First-principles data

When an S atom (bonded to 2 O, and to 2 Ru of the surface) of intact adsorbed SO2 on H_fcc/Ru(0001) at θ_H = 1 (adsorption density 0.99 nm⁻²) is calculated with r²SCAN+rVV10 (remark: a bond of the surface opens), the shortest bond length S-O is 1.45 Å, the longest bond length S-O is 1.51 Å, the shortest bond length S-Ru (to the surface) is 2.29 Å, the longest bond length S-Ru (to the surface) is 2.30 Å and the height above the adsorbate-free surface's top heavy atom is 1.9 Å.